Simulation summary

formula; symmetry; case; functional; remark; result
niobium trialuminide; I4/mmm; vacancy-mediated Ge diffusion, substituting for Al, as a complex with a vacant Al site; r²SCAN; -; "Bader charge on Ge at the saddle point -1.24 e; Ge magnetic moment at the saddle point 0 μ_B; defect relaxation volume in the saddle-point configuration -2.2 Å³; closest Ge-Al contact in the saddle-point configuration 2.71 Å; closest Ge-Nb contact in the saddle-point configuration 2.80 Å"
amorphous phase of In-Ga-Zn-O with 1:4:1 cation stoichiometry; -; O atom (bonded to 1 In and 2 Ga at 1.87 to 2.18 Å), pristine, quenched model 5; LAK on r²SCAN geometries; "such values missed their lab check; a learned potential made the glass"; ¹⁷O quadrupolar coupling constant C_Q 5.25 MHz
Tm-doped polar orthorhombic HfO2 (Pca2₁) with Tm on 12.5% of cation sites and charge-compensating vacancies on 3.12% of O sites; -; zero pressure, single Hf28Tm4O62 SQS realization, lowest switching path found with all atoms free to move independently, 32 f.u.; HSE06 on r²SCAN+rVV10 geometries; not checked against measurements; ΔEsw (switching barrier) 32.3 meV per formula unit
Al3Ni2; P-3m1; vacancy-mediated Hf diffusion, begun from Hf on an Ni site and an Ni vacancy, lowest pair configuration with Hf relocated to an Al site; r²SCAN; "not checked against measurements; an upper bound; activation energies built on it missed their lab check"; "migration barrier within the (001) plane 2.55 eV; upper bound on the migration barrier for three-dimensional diffusion 2.70 eV; maximum saddle-point energy of the dopant-moving jumps, with the lowest dopant–vacancy pair as zero 1.76 eV"
c-boron monoarsenide; -; P interstitial, defect charge +1, concentration 1e20 cm⁻³, carrier-phonon scattering not included; r²SCAN + T-matrix and Boltzmann transport; this method missed its lab check on dopants that give free carriers; "⟨τph-def⁻¹⟩ at 1.5 THz 26 ns⁻¹; ⟨τph-def⁻¹⟩ at 2 THz 300 ns⁻¹; ⟨τph-def⁻¹⟩ at 3 THz 54 ns⁻¹; ⟨τph-def⁻¹⟩ at 4 THz 100 ns⁻¹; ⟨τph-def⁻¹⟩ at 6 THz 83 ns⁻¹; ⟨τph-def⁻¹⟩ at 8 THz 76 ns⁻¹"
W2C; P-31m; O trapped at a vacancy of W, O next to 3 W and 1 C; RPBE on rescaled r²SCAN geometries; not checked against measurements; "Eb of interstitial O to the vacancy (no ZPE, Eb > 0 for attraction) 1.43 eV; trapping energy of interstitial oxygen at the vacancy (positive if trapping is favourable, including r2SCAN zero-point energy) 1.44 eV"
4H-SiC; P63mc; Ru on Si's site, 4H polytype, charge +1, spin 1/2, on the hexagonal site of Si, about C1 symmetry, nucleus: Si with 4 C at 1.88 to 1.90 Å, 3.12 Å from the atom with the most spin; PBEsol on HSE06 geometries; sensitive to the k-mesh; Voronoi atomic spin population ρ 0.015 electrons
amorphous In-Ga oxide (In:Ga = 1:5); -; "O atom (bonded to 3 Ga; 3.98 Å from the defect) at interstitial H (charge +1; as a hydroxyl; nearest metals Ga at 2.4 Å, Ga at 2.5 Å, In at 2.5 Å, Ga at 2.7 Å and Ga at 3.3 Å)"; HSE06 on r²SCAN geometries; "such values missed their lab check; a learned potential made the glass"; ¹⁷O quadrupolar coupling constant C_Q 4.81 MHz
ordered Ga0.75Al0.25P; P-43m; As substitutional on P, chemically ordered alloy, growth conditions giving the lowest formation energy, Δμ(As) = -0.9 eV, Δμ(P) = -1.05 eV with respect to elemental As and P; r²SCAN with HSE06 band edges; not checked against measurements; "E_f(q = 0, EF = E_VBM) 0.07 eV; formation energy with the Fermi level at midgap 0.07 eV"
O interstitial near the amorphous HfO2/amorphous InGa3Zn2O8 interface; -; 5.9 Å into the amorphous InGa3Zn2O8 from interface 1, bonded to 1 Ga + 1 O + 1 Zn at charge 0, bonded to 3 Ga at charge -2, Fermi level at the VBM of amorphous InGa3Zn2O8, against O2 molecules; r²SCAN; "one site in one model; includes a wider rearrangement of the stack; not converged with the cell's size; its depth differs with its charge; not checked against measurements"; formation energy of the -2 charge state 2.82 eV
hydroxylated rutile SnO2(110) (4.7 terminal OH nm⁻², 4.7 bridging OH nm⁻²); -; "reaction O-In(acac)2* + H2O → O-In(OH)(acac)* + Hacac (co-reactant's ligand exchange; following O-H* + In(acac)3 → O-In(acac)2* + Hacac; the grafted In is bonded to one O and one OH of the surface), slab model with a 1.29 nm² lateral cell"; HSE06-D3(BJ)//r²SCAN+rVV10; "not checked against measurements; other bonds change too; sensitive to the slab's thickness"; "energy change on going from the separated reactants to the separated products 0.55 eV; reaction energy ΔE, separated reactants → adsorbed products (before desorption) -0.62 eV; desorption energy of the gaseous product 1.17 eV"
wurtzite gallium(III) nitride; -; Ca substitutional on Ga paired with a B substitutional on Ga, spin magnetic moments of 2 and 1 μB in charge states +1 and 0, respectively; HSE; "the same atoms are lower as another defect; from an extrapolated curve; such barriers missed their lab check, and real ones can be far lower"; "Eb,n (classical, CC diagram, q = +1 before capture) 2.22 eV; height of the crossing point above the initial-state minimum in the configuration coordinate diagram, hole capture at q = 0 0.11 eV; Marcus barrier for valence-band hole capture by the 0 charge state 0.12 eV"
Pd replacing one Si atom at a depth of 3.1 Å in Ni-terminated δ-Ni2Si(100); -; axis convention b < a < c; BEEF-vdW on rescaled rev-vdW-DF2 geometries; "the same calculation in rev-vdW-DF2 missed its lab check on pure metals; a whole plane shifted sideways, so it may depend on the slab's size"; seg. energy (ref. like site at depth 3.5 Å, negative favors this site) -0.03 eV
NH3* → NH2* + H* on Cp-precovered Ir(111) (1.9 Cp/nm²); -; slab area 1.61 × 10⁻¹⁴ cm² per cell; r²SCAN+rVV10//rev-vdW-DF2; "the same calculation in rev-vdW-DF2 missed its lab check on clean surfaces' barriers; the layer has a lower arrangement that the search missed; any barrier to entering the layer is left out"; transition-state energy relative to the gas-phase reactant 0.11 eV
aqueous cleavage of the Si-B bond of Si(OH)3-BH3⁻ (a cluster model of boron-doped silicon) by F⁻; -; 3 further explicit waters, etchant at 1 mol/L, a second alternative to the lowest path found, dissociative path; LC-ωPBE-D3(BJ)/SMD//B3LYP-D4; "this method missed its lab check; continuum solvation is poor at so high a charge"; overall free-energy barrier ΔG‡ (25 °C, largest climb from the reactants or any earlier minimum) 155.4 kJ mol⁻¹
wurtzite AlN; P63mc; Hg on Al's site, charge +1, spin 1, about Cs symmetry, nucleus: Al with 4 N at 1.87 to 1.90 Å, 3.84 Å from the atom with the most spin, mean of 2 alike; r²SCAN on HSE06 geometries; the isotropic part lacks core polarization; "isotropic hyperfine parameter a for ²⁷Al -3.11 MHz; b(²⁷Al) = (A∥ − A_iso)/2 0.55 MHz"
hexagonal boron nitride; -; C substitutional on N paired with a C substitutional on B, at the measured lattice, charge -1, spin 1/2, about C2v symmetry, nucleus: B with 3 N at 1.44 to 1.45 Å, 2.49 Å from the atom with the most spin, mean of 2 alike; HSE; in a test radical the isotropic part was over 25% off the all-electron value; "isotropic ¹¹B hyperfine coupling constant 3.25 MHz; ¹¹B anisotropic hyperfine constant b (A∥ = a + 2b) 2.31 MHz"
H interstitial (H_i) near the interface, o-HfO2(100) on a-Al2O3; -; host a-Al2O3, depth from interface 1: 0.2 Å, bonded neighbors: 1 O at q = +1, 2 Al at q = -1; TASK; "one site in one model; shallow levels aren't counted; its depth differs with its charge"; "preferred charge state with EF at the top of the valence band of orthorhombic HfO2 1 e; favoured charge state with the Fermi level at the conduction band edge of orthorhombic HfO2 -1 e"
Ru(acac)2(CO)2 adsorbed on Ru/Si-terminated CsCl-type RuSi(110); -; acac: acetylacetonate; rev-vdW-DF2; this method missed its lab check; adsorption energy E_ads (negative = bound) -1.09 eV
Ga_Si near the Si3N4/GaN polar-face interfaces; -; 4.0 Å from the Ga-face GaN (0001) interface (interface 1) into the amorphous Si3N4, bonded to 4 N; HSE; "one site in one model; its rebonding leaves an atom further out short of a bond; involves a charge at which the stack's own anions bond to each other; this method missed its lab check; includes rebonding"; ΔQ (+1/-1) 10.7 amu^½ Å
hydroxylated β-Ga2O3(010) surface (5.8 terminal OH nm⁻², 5.8 bridging OH nm⁻²); -; "reaction O-GaEt2* + O3 → O-GaEt(OOOEt)* (oxidant's insertion; following O-H* + GaEt3 → O-GaEt2* + C2H6; the grafted Ga is bonded to one O and one OH of the surface), slab model with a 1.37 nm² lateral cell"; r²SCAN+rVV10; "an electron probably moves on adsorption; its electronic state is in doubt; the surface has already gained unpaired spins"; zero-point vibrational energy (ZPVE) correction to the adsorption energy of the reactant before it reacts 0.00 eV
amorphous Ga-Zn-O with Ga:Zn = 1:2; -; "Ga atom (with a share of the trapped electrons; neighbours O at 1.90, 1.93 and 1.98 Å; nearest metal Zn at 2.46 Å; 1.5 Å from the defect) at an O vacancy (charge 0; the missing O was bonded to 1 Ga and 2 Zn; nearest metals Ga at 1.5 Å, Zn at 1.5 Å, Zn at 1.9 Å, Ga at 3.0 Å and Zn at 3.3 Å)"; LAK on r²SCAN geometries; "such values missed their lab check; a learned potential made the glass"; "C_Q(⁷¹Ga) -26.1 MHz; asymmetry parameter η of the electric field gradient tensor 0.68"
Mn-substituted wurtzite ZnO (33.3% cation-site substitution); -; unstressed, one Zn32Mn16O48 SQS, uniform polarity inversion across the flat-layer hexagonal state; r²SCAN+rVV10; an electronic state is unsure; "V‡ per cation site 23.38 Å³; (c/a)_TS 1.302"
adsorbate-free Ni(111); -; "surface Ni atom (bonded to 9 Ni, and to N of the adsorbate; 0.1 Å above the adsorbate-free surface's top heavy atom; one of 4 alike) beside the adsorbed product of the step N2H4 → NH2* + NH2* (N2H4 dissociates at its N-N bond), adsorbed at a surface density of 1.20 × 10¹⁴ per cm²"; r²SCAN ΔSCF on r²SCAN+rVV10 geometries; "the product may have lower forms; about the mean of a spin-split line"; "Ni 2p3/2 binding energy shift relative to the substrate peak 0.11 eV; Ni 2p3/2 initial-state shift vs. the substrate line -0.17 eV; final-state contribution to the Ni 2p3/2 core-level shift relative to the substrate peak 0.28 eV"